DFT results

## adsorbed PO on Ru(0001)
rev-vdW-DF2 results
d_min(P–Ru), adsorbate P to surface Ru: 2.32 Å
O-P bond length of the adsorbed species: 1.49 Å